Calculated properties

dissociation of adsorbed SiH₃N(CH₃)₂ into adsorbed N(CH₃)₂ and SiH₃ on the Co/Si-terminated CoSi(100) surface bearing 8.5 Cl atoms per nm², surface cell area 1.17 nm²; harmonic transition-state theory on RPBE//rev-vdW-DF2 (remark: the surface itself rearranges; the layer rearranges into a higher form than its reference, and a lower one may exist; a lower path, on which other bonds change too, may exist; only an estimate, as no saddle converged; may be too fast, as any rise to the separated fragments isn't counted; the reactant is unbound in this method, so this means little); log₁₀ of the forward rate constant kf (s⁻¹) at 200 °C -49.1; log₁₀ of the forward rate constant kf (s⁻¹) at 300 °C -39.0; log₁₀ of the forward rate constant kf (s⁻¹) at 400 °C -31.8
reaction SiCH3* → CH3* + Si* on Si-terminated IrSi(011) (axes b < a < c) precovered with 12.7 Si per nm², surface cell area 1.57 nm²; harmonic transition-state theory on rev-vdW-DF2 (remark: this method missed its lab check on clean surfaces' barriers; the surface itself rearranges); log₁₀ of the forward rate constant kf (s⁻¹) at 200 °C -3.4; log₁₀ of the forward rate constant kf (s⁻¹) at 300 °C -0.5; log₁₀ of the forward rate constant kf (s⁻¹) at 400 °C 1.5; base-10 logarithm of the per-site reverse rate constant in s⁻¹ at 300 °C and unit coverages -2.8
dissociation of adsorbed Rh(CH₂CHCH₂)(CH₂CHCH) into adsorbed Rh(CH₂CHCH₂) and CH₂CHCH on the Al/Rh-terminated RhAl(110) surface bearing 3.0 I atoms per nm², surface cell area 1.01 nm²; harmonic transition-state theory on RPBE//rev-vdW-DF2 (remark: the barrier may be too high, as the path starts above the reactants' lowest state; the saddle has no imaginary mode on a rigid slab; the barrier may be too low, as DFT didn't follow the whole path); log₁₀ of the forward rate constant kf (s⁻¹) at 200 °C -2.2; log₁₀ of the forward rate constant kf (s⁻¹) at 300 °C 0.5; log₁₀ of the forward rate constant kf (s⁻¹) at 400 °C 2.3; base-10 logarithm of the per-site reverse rate constant in s⁻¹ at 300 °C and unit coverages 1.2
the reaction Rh(acac)(cod)* → Rh(cod)* + acac* on Rh(111) precovered with 10.2 Si per nm², 1.57 nm² cell, acac: acetylacetonate, cod: 1,5-cyclooctadiene; harmonic transition-state theory on rev-vdW-DF2 (remark: this method missed its lab check on clean surfaces' barriers; a bond is so stretched that an adsorbate may be little more than its pieces; an adsorbed state may be short-lived; only an estimate, as no saddle converged; may be too fast, as any rise to the separated fragments isn't counted); log₁₀ of the forward rate constant kf (s⁻¹) at 200 °C 9.4; log₁₀ of the forward rate constant kf (s⁻¹) at 300 °C 10.0; log₁₀ of the forward rate constant kf (s⁻¹) at 400 °C 10.4
reaction Ru(EtCp)2* → Ru(EtCp)* + (EtCp)* on Ru(10-15) precovered with 1.2 (EtCp) per nm², surface cell area 1.69 nm²; harmonic transition-state theory on r2SCAN+rVV10//rev-vdW-DF2 (remark: the same calculation in rev-vdW-DF2 missed its lab check on clean surfaces' barriers; an adsorbate's ring lies on the surface, and has nearly left its metal; an adsorbed state may be short-lived; the barrier may be far too high, as the path may not begin at the reactant's lowest pose; may be too fast, as any rise to the separated fragments isn't counted); log₁₀ of the forward rate constant kf (s⁻¹) at 200 °C 8.7; log₁₀ of the forward rate constant kf (s⁻¹) at 300 °C 9.4; log₁₀ of the forward rate constant kf (s⁻¹) at 400 °C 9.9
reaction Ti(CH3CH(CH3)O)4* → Ti(CH3CH(CH3)O)3(CH3C(CH3)O)* + H* on Si/Ti-terminated Ti5Si3(0001); harmonic transition-state theory on RPBE//rev-vdW-DF2 (remark: the program warned about an electronic state); log₁₀ of the forward rate constant kf (s⁻¹) at 200 °C 3.2; log₁₀ of the forward rate constant kf (s⁻¹) at 300 °C 4.8; log₁₀ of the forward rate constant kf (s⁻¹) at 400 °C 6.0; base-10 logarithm of the per-site reverse rate constant in s⁻¹ at 300 °C and unit coverages 5.4; base-10 logarithm of the reactive sticking coefficient at 300 °C -10.1
the reaction Ni(CH2CHCH2)(Cp)* → Ni(CH2CHCH)(Cp)* + H* on Si-terminated NiSi2(111) precovered with 2.6 N(CH3)2 per nm², 1.15 nm² cell; harmonic transition-state theory on r2SCAN+rVV10//rev-vdW-DF2 (remark: the same calculation in rev-vdW-DF2 missed its lab check on clean surfaces' barriers; may be too fast, as any rise to the separated fragments isn't counted); log₁₀ of the forward rate constant kf (s⁻¹) at 200 °C 0.1; log₁₀ of the forward rate constant kf (s⁻¹) at 300 °C 2.5; log₁₀ of the forward rate constant kf (s⁻¹) at 400 °C 4.2; log10 of the reactive sticking coefficient at 300 °C, neglecting site blocking by the layer -3.8
the reaction Pt(CO)* → Pt* + CO* on Si-terminated PtSi(011) (axes b < a < c) precovered with 15.8 Si per nm², 1.58 nm² cell; harmonic transition-state theory on rev-vdW-DF2 (remark: this method missed its lab check on clean surfaces' barriers; the surface itself rearranges; the search may have missed a lower arrangement of the layer); log₁₀ of the forward rate constant kf (s⁻¹) at 200 °C -0.3; log₁₀ of the forward rate constant kf (s⁻¹) at 300 °C 2.2; log₁₀ of the forward rate constant kf (s⁻¹) at 400 °C 4.0; base-10 logarithm of the per-site reverse rate constant in s⁻¹ at 300 °C and unit coverages 8.3
the reaction Ru(PF3)4* → Ru(PF3)3* + PF3* on Al/Ru-terminated RuAl(110); harmonic transition-state theory on r2SCAN+rVV10//rev-vdW-DF2 (remark: the same calculation in rev-vdW-DF2 missed its lab check on barriers; the slab's lower magnetic state isn't used); log₁₀ of the forward rate constant kf (s⁻¹) at 200 °C 7.0; log₁₀ of the forward rate constant kf (s⁻¹) at 300 °C 8.1; log₁₀ of the forward rate constant kf (s⁻¹) at 400 °C 8.8; base-10 logarithm of the per-site reverse rate constant in s⁻¹ at 300 °C and unit coverages 0.0
reaction Al(N(CH3)3)* → Al* + N(CH3)3* on Al/Cu-terminated θ-CuAl2(101); harmonic transition-state theory on rev-vdW-DF2 (remark: this method missed its lab check on barriers); log₁₀ of the forward rate constant kf (s⁻¹) at 200 °C 6.3; log₁₀ of the forward rate constant kf (s⁻¹) at 300 °C 7.5; log₁₀ of the forward rate constant kf (s⁻¹) at 400 °C 8.4; base-10 logarithm of the per-site reverse rate constant in s⁻¹ at 300 °C and unit coverages 8.5
conversion of adsorbed NH₃ to adsorbed NH₂ plus adsorbed hydrogen on Ir(211) covered beforehand by 1.6 hfac per nm², 1.82 nm² cell, hfac: hexafluoroacetylacetonate; harmonic transition-state theory on r2SCAN+rVV10//rev-vdW-DF2 (remark: the same calculation in rev-vdW-DF2 missed its lab check on clean surfaces' barriers); log₁₀ of the forward rate constant kf (s⁻¹) at 200 °C 2.4; log₁₀ of the forward rate constant kf (s⁻¹) at 300 °C 4.3; log₁₀ of the forward rate constant kf (s⁻¹) at 400 °C 5.6; base-10 logarithm of the per-site reverse rate constant in s⁻¹ at 300 °C and unit coverages 0.0
the reaction SiCl4* → SiCl3* + Cl* on Si-terminated tetragonal WSi2(112) precovered with 9.6 CO per nm², 1.24 nm² cell; harmonic transition-state theory on r2SCAN+rVV10//rev-vdW-DF2 (remark: the same calculation in rev-vdW-DF2 missed its lab check on clean surfaces' barriers; the surface itself rearranges; the layer rearranges into a lower form than its reference; the layer has a lower arrangement that the search missed; the barrier may be too high, as the path starts above the reactants' lowest state; counts from the reactant's rearranged layer; the top may be too high, as its layer is in a higher form than the reactant's; the search may have missed a lower arrangement of the layer; may include a further rebuilding of the surface; the layer is metastable; the barrier may be too low, as DFT didn't follow the whole path; may be too fast, as any rise to the separated fragments isn't counted); log₁₀ of the forward rate constant kf (s⁻¹) at 200 °C -8.1; log₁₀ of the forward rate constant kf (s⁻¹) at 300 °C -4.4; log₁₀ of the forward rate constant kf (s⁻¹) at 400 °C -1.8
reaction Ni(CH2CHCH2)(Cp)* + H* → Ni(CH2CHCH2)* + CpH* on Al/Ni-terminated NiAl(110) precovered with 10.7 H per nm², surface cell area 0.94 nm²; harmonic transition-state theory on r2SCAN+rVV10//rev-vdW-DF2 (remark: the same calculation in rev-vdW-DF2 missed its lab check on clean surfaces' barriers; the layer rearranges into a higher form than its reference, and a lower one may exist; the path may rise further; only an estimate, as no saddle converged; may be too fast, as any rise to the separated fragments isn't counted); log10 of the site-normalized forward rate constant in s⁻¹ at unit coverages, 200 °C -1.6; log10 of the site-normalized forward rate constant in s⁻¹ at unit coverages, 300 °C 0.8; log10 of the site-normalized forward rate constant in s⁻¹ at unit coverages, 400 °C 2.5
the reaction SiF* + H* → HF* + Si* on Si-terminated ZrSi2(021) (axes c < a < b); harmonic transition-state theory on optB88-vdW//rev-vdW-DF2 (remark: the same calculation in rev-vdW-DF2 missed its lab check on barriers); log10 of the site-normalized forward rate constant in s⁻¹ at unit coverages, 200 °C -12.1; log10 of the site-normalized forward rate constant in s⁻¹ at unit coverages, 300 °C -7.7; log10 of the site-normalized forward rate constant in s⁻¹ at unit coverages, 400 °C -4.6; base-10 logarithm of the per-site reverse rate constant in s⁻¹ at 300 °C and unit coverages 6.0
Al(CH3)2(Cp)* → Al(CH3)(Cp)* + CH₃* on the Al/Ir-terminated IrAl(110) surface; harmonic transition-state theory on optB88-vdW//rev-vdW-DF2 (remark: the same calculation in rev-vdW-DF2 missed its lab check on barriers; an adsorbate's ring lies on the surface, and has nearly left its metal; close to its periodic image, so may depend on the cell's size); log₁₀ of the forward rate constant kf (s⁻¹) at 200 °C 9.3; log₁₀ of the forward rate constant kf (s⁻¹) at 300 °C 10.0; log₁₀ of the forward rate constant kf (s⁻¹) at 400 °C 10.4; base-10 logarithm of the per-site reverse rate constant in s⁻¹ at 300 °C and unit coverages 6.3
the reaction CH3N(CH2)CH2CH2N(CH3)CH3* → CH3N(CH3)CH2CH2N(CH2)CH2* + H* on Co/Si-terminated CoSi2(110); harmonic transition-state theory on rev-vdW-DF2 (remark: this method missed its lab check on barriers; the barrier may be too low, as DFT didn't follow the whole path); log₁₀ of the forward rate constant kf (s⁻¹) at 200 °C 2.8; log₁₀ of the forward rate constant kf (s⁻¹) at 300 °C 4.6; log₁₀ of the forward rate constant kf (s⁻¹) at 400 °C 5.8; base-10 logarithm of the per-site reverse rate constant in s⁻¹ at 300 °C and unit coverages 5.5
reaction Ti(N(CH3)2)4* → Ti(CH3NCH2)(N(CH3)2)3* + H* on Si-terminated C54-TiSi2(111) precovered with 7.7 CH3 per nm², surface cell area 1.82 nm²; harmonic transition-state theory on optB88-vdW//rev-vdW-DF2 (remark: the same calculation in rev-vdW-DF2 missed its lab check on clean surfaces' barriers; the surface itself rearranges; may be too fast, as any rise to the separated fragments isn't counted); log₁₀ of the forward rate constant kf (s⁻¹) at 200 °C -5.6; log₁₀ of the forward rate constant kf (s⁻¹) at 300 °C -2.6; log₁₀ of the forward rate constant kf (s⁻¹) at 400 °C -0.4; log10 of the reactive sticking coefficient at 300 °C, neglecting site blocking by the layer -14.5
formation of Mo(NH₃)(PF₃)* and P* from Mo(NH₃)P(PF₃)* on the Mo/N-terminated β-Mo₂N(001) slab; harmonic transition-state theory on optB88-vdW//rev-vdW-DF2 (remark: the same calculation in rev-vdW-DF2 missed its lab check on barriers); log₁₀ of the forward rate constant kf (s⁻¹) at 200 °C 5.4; log₁₀ of the forward rate constant kf (s⁻¹) at 300 °C 6.7; log₁₀ of the forward rate constant kf (s⁻¹) at 400 °C 7.6; base-10 logarithm of the per-site reverse rate constant in s⁻¹ at 300 °C and unit coverages 10.4
fragmentation of surface-bound SiH₃CH₃ into CH₃ and SiH₃ adsorbates on Si-terminated NbSi₂(101̄2) after preadsorption of 9.1 × 10¹⁴ Cl atoms/cm², surface cell area 1.53 nm²; harmonic transition-state theory on r2SCAN+rVV10//rev-vdW-DF2 (remark: the same calculation in rev-vdW-DF2 missed its lab check on clean surfaces' barriers; the surface itself rearranges; an adsorbed state may be short-lived; the layer has a lower arrangement that the search missed; the layer rearranges into a lower form than its reference; the search may have missed a lower arrangement of the layer; may include a further rebuilding of the surface; only an estimate, as no saddle converged); log₁₀ of the forward rate constant kf (s⁻¹) at 200 °C -4.6; log₁₀ of the forward rate constant kf (s⁻¹) at 300 °C -2.1; log₁₀ of the forward rate constant kf (s⁻¹) at 400 °C -0.4
reaction Mo((CH3)3CN)2(N(CH3)2)2* → Mo((CH3)3CN)2(N(CH3)2)* + N(CH3)2* on Mo(110) precovered with 2.3 (CH3)3CN per nm², surface cell area 1.75 nm²; harmonic transition-state theory on RPBE//rev-vdW-DF2 (remark: may be too fast, as any rise to the separated fragments isn't counted; the reactant is unbound in this method, so this means little); log₁₀ of the forward rate constant kf (s⁻¹) at 200 °C 6.3; log₁₀ of the forward rate constant kf (s⁻¹) at 300 °C 7.5; log₁₀ of the forward rate constant kf (s⁻¹) at 400 °C 8.3
splitting of surface-bound TaBr₅ into adsorbed TaBr₄ and one bromine adatom on the aluminum-terminated (110) face of Al₃Ta precovered with 17.2 hydrogen atoms per square nanometer, surface cell area 1.4 nm²; harmonic transition-state theory on RPBE//rev-vdW-DF2 (remark: the surface itself rearranges; the layer rearranges into a higher form than its reference, and a lower one may exist; it may split as it lands; the saddle has no imaginary mode on a rigid slab; the search may have missed a lower arrangement of the layer; may include a further rebuilding of the surface; the saddle is mainly another motion than the bond's breaking; may be too fast, as any rise to the separated fragments isn't counted; the reactant is unbound in this method, so this means little); log₁₀ of the forward rate constant kf (s⁻¹) at 200 °C 11.8; log₁₀ of the forward rate constant kf (s⁻¹) at 300 °C 11.9; log₁₀ of the forward rate constant kf (s⁻¹) at 400 °C 12.0
reaction Mo((CH3)3CN)2(N(CH3)2)2* → Mo((CH3)3CN)2(N(CH3)2)* + N(CH3)2* on Si-terminated tetragonal MoSi2(112) precovered with 2.4 N(CH3)2 per nm², surface cell area 1.65 nm²; harmonic transition-state theory on optB88-vdW//rev-vdW-DF2 (remark: the same calculation in rev-vdW-DF2 missed its lab check on clean surfaces' barriers; the surface itself rearranges; the layer rearranges into a higher form than its reference, and a lower one may exist; may be too fast, as any rise to the separated fragments isn't counted); log₁₀ of the forward rate constant kf (s⁻¹) at 200 °C 2.7; log₁₀ of the forward rate constant kf (s⁻¹) at 300 °C 4.3; log₁₀ of the forward rate constant kf (s⁻¹) at 400 °C 5.5; log10 of the reactive sticking coefficient at 300 °C, neglecting site blocking by the layer 0.0
adsorbed CF₂C(O)CC(CF₂)O → adsorbed CF₂C(O)CC(CF)O + adsorbed F on η2-CuAl(001) with Al/Cu termination, lattice axes labelled so that b < c < a; harmonic transition-state theory on optB88-vdW//rev-vdW-DF2 (remark: the same calculation in rev-vdW-DF2 missed its lab check on barriers; the saddle has no imaginary mode on a rigid slab); log₁₀ of the forward rate constant kf (s⁻¹) at 200 °C 10.1; log₁₀ of the forward rate constant kf (s⁻¹) at 300 °C 10.4; log₁₀ of the forward rate constant kf (s⁻¹) at 400 °C 10.7; base-10 logarithm of the per-site reverse rate constant in s⁻¹ at 300 °C and unit coverages -5.2
reaction Hf(N(CH3)2)(NH2)(Cp)* + H* → Hf(NH2)(Cp)* + HN(CH3)2* on Hf/N-terminated HfN(100); harmonic transition-state theory on RPBE//rev-vdW-DF2 (remark: the saddle is only one stage's, and another may be higher; DFT didn't follow the whole path); log10 of the site-normalized forward rate constant in s⁻¹ at unit coverages, 200 °C -7.8; log10 of the site-normalized forward rate constant in s⁻¹ at unit coverages, 300 °C -4.1; log10 of the site-normalized forward rate constant in s⁻¹ at unit coverages, 400 °C -1.5; base-10 logarithm of the per-site reverse rate constant in s⁻¹ at 300 °C and unit coverages 3.7